DFT results

r²SCAN+rVV10 with HSE06 band edges gives the Al(111)/YAlO3(010) interface an n-type Schottky barrier of 2.74 eV.
r²SCAN+rVV10 with HSE06 band edges predicts that the Al3Sc(111)/YAlO3(010) interface has an n-type Schottky barrier of 3.33 eV.
r²SCAN+rVV10 with HSE06 band edges gives a NbSe2 contact to 1L-PbI2 (remark: this method failed a lab check: a barrier's change between two contacts, against spectra) an n-type Schottky barrier of 1.363 eV.
r²SCAN+rVV10 with HSE06 band edges gives monoclinic BiO2(100) covered by orthorhombic Pd7Se4(100) (remark: this method failed a lab check: a barrier's change between two metals on one substrate) an n-type Schottky barrier of 0.23 eV.
r²SCAN with HSE06 band edges predicts that Er3Si5 on top of InAlAs2(001) (remark: this method failed a lab check: a barrier's change between two contacts on one III–V crystal; this method failed a lab check: a barrier's change between two nitrides or other such compounds on Si or Ge; 4f levels left out) has an n-type Schottky barrier of 0.53 eV and a p-type Schottky barrier of 0.83 eV.
r²SCAN with hybrid band edges gives the 4H-SiC–Sr0.7Si0.3O1.3 interface (remark: a learned potential made the glass; this method failed a lab check: barrier for electrons) a conduction band step from the semiconductor to the insulator of 0.697 eV.
r²SCAN+rVV10 with HSE06 band edges predicts that the Ir(001)/α-cristobalite-type SiO2(111) interface has an n-type Schottky barrier of 5.00 eV.
r²SCAN+rVV10 with HSE06 band edges gives a Cd(10-10) contact to 1L-Bi2Se3 (remark: this method failed a lab check: a barrier's change between two contacts, against spectra) an n-type Schottky barrier of -0.943 eV.